DFT results

Within RPBE//rev-vdW-DF2, a cyclopentadienyl (Cp) adlayer on Al/Co-terminated CoAl(110) (slab area 1.6 × 10⁻¹⁴ cm² per cell) (remark: not checked against measurements) is found to have a mean energy of formation per adsorbate from CH4(g) and H2(g) at 0.6 per nm² of 6.35 eV, a mean energy of formation per adsorbate from CH4(g) and H2(g) at 1.3 per nm² of 6.40 eV, a mean energy of formation per adsorbate from CH4(g) and H2(g) at 1.9 per nm² of 6.45 eV, a mean energy of formation per adsorbate from CH4(g) and H2(g) at 2.5 per nm² of 6.49 eV, a mean energy of formation per adsorbate from CH4(g) and H2(g) at 3.1 per nm² of 6.83 eV and a mean energy of formation per adsorbate from CH4(g) and H2(g) at 4.4 per nm² of 7.04 eV.
Within ωB97M-V//ωB97X-D3(BJ), the gas-phase dissociative electron attachment e⁻ + MoCp(allyl)(CO)2 → MoCp(CO)2⁻ + allyl (remark: not checked against measurements) is found to have a minimum energy thermochemically required for the reaction at 0 K of 1.91 eV.
Within r²SCAN+rVV10, tBuNH2 adsorbed on bare Co(0001) (coverage 1.19 per nm², intact) is found to have a minimum N-Co distance between adsorbate N and surface Co of 2.12 Å, a maximum adsorption-induced C–N bond length change of 0.027 Å and a largest change in C–C bond distance upon adsorption of -0.013 Å.
Within DFT-r2SCAN, a single F atom inserted into amorphous Mo2C (single supercell, lowest-energy position, d(Mo) = 2.11, 2.12, 2.19, 2.26 Å) (remark: a learned potential made the glass) is found to have a F Bader charge of -0.79 e, an approximate V̄_F per atom of 6.6 Å^3 and a largest displacement of any host atom (here Mo) of 0.36 Å.
Within CCSD(T)//ωB97X-D3(BJ), gaseous Ir(C2H4)2 (name: bis(ethylene)iridium) (remark: not checked against measurements; a ground state's spin is unsure; the ion may have a lower form) is found to have an adiabatic IP of 7.43 eV.
Within harmonic transition-state theory on rev-vdW-DF2, the reaction HCl* → Cl* + H* on Si-terminated tetragonal MoSi2(112) precovered with 14.5 O per nm² (1.24 nm² cell) (remark: this method missed its lab check on clean surfaces' barriers; the surface itself rearranges; the layer rearranges into a higher form than its reference, and a lower one may exist; the layer has a lower arrangement that the search missed; may include a further rebuilding of the surface) is found to have a 300 °C reverse rate constant per site at unit coverages, log10(k/s⁻¹) of -3.2.
One CH4 molecule in hydrogen-free silicon oxycarbide glass with 9 atomic percent carbon (simulated as Si42C10O64) (passing through a ring of 7 Si and 7 O at one periodic cell's bottleneck, centred 2.31 Å from the nearest atom of the undisturbed structure, closest contact 2.12 Å between H of the gas and O of the glass) was studied in PBE0-D3(BJ) on r²SCAN+rVV10 geometries (remark: not checked against measurements; the glass is a bond-switching model), where its bottleneck energy of the easiest permeation path through the glass, relative to the permeant in vacuum equals 1.35 eV and its migration energy Em (deepest site to the peak of the lowest-barrier path across the glass) equals 1.72 eV.
A Si atom (in C3H10NSi; bonded to N and 3 C) of reacted SiMe3(NHSiMe3) (split into C3H10NSi (on Ta) and C3H9Si (on Ta)) on bare cubic TaN(100), distorted (coverage 0.65 per nm²) was studied in PBEsol ΔSCF on r²SCAN+rVV10 geometries (remark: not checked against measurements; the thin slab distorts; the surface is metastable, as it has a lower form; the slab is probably too thin, so it may be 0.4 eV off; other products may be lower), where its core-level Si 2p3/2 binding-energy shift (relative to Si bonded to N and 3 C in gaseous SiMe3(NHSiMe3), after adding the adsorbate-free surface's work function) equals -1.41 eV.
Within HSE06 on r²SCAN geometries, an O atom (bonded to 1 In, 1 Ga and 1 Zn; 2.98 Å from the defect) at an O vacancy (charge 0; the missing O was bonded to 2 In, 1 Ga and 1 Zn; nearest metals Ga at 1.4 Å, In at 2.0 Å, Zn at 2.5 Å, In at 2.7 Å and Zn at 3.2 Å) in InGaZnO4 in the amorphous state (remark: such values missed their lab check; a learned potential made the glass) is found to have a C_Q(¹⁷O) of 5.75 MHz.
zinc blende Al0.67Sc0.33N doped with Ge on 6.25% of cation sites, charge-compensated by cation vacancies on 2.08% of cation sites (σ = 0, single SQS configuration, Al28Sc16Ge3N48) was studied in r²SCAN+rVV10 (remark: the same calculation in HSE06 missed its lab check), where its calculated Eg (counting any defect levels) equals 2.27 eV.
Within r²SCAN+rVV10, wurtzite AlN co-doped with Mg (8.33% of cation sites) and Zr (8.33% of cation sites) ((0001) growth plane, -1% biaxial strain, disorder represented by a single quasi-random Al40Mg4Zr4N48 supercell) (remark: not checked against measurements) is found to have a longitudinal sound velocity v33^D of 10.08 km/s.
the fragmentation of surface-bound Mo(NH2)I2 into surface-bound MoI2 and NH2 on the (001) face of beta-Mo2N terminated by molybdenum and nitrogen was studied in harmonic transition-state theory on optB88-vdW//rev-vdW-DF2 (remark: the same calculation in rev-vdW-DF2 missed its lab check on barriers; the program warned about an electronic state; the barrier may be far too high, as the path may not begin at the reactant's lowest pose), where its log10 of the forward rate coefficient in s⁻¹ at 200 °C equals 4.3, its log10 of the forward rate coefficient in s⁻¹ at 300 °C equals 5.9, its log10 of the forward rate coefficient in s⁻¹ at 400 °C equals 7.0 and its 300 °C reverse rate constant per site at unit coverages, log10(k/s⁻¹) equals 9.0.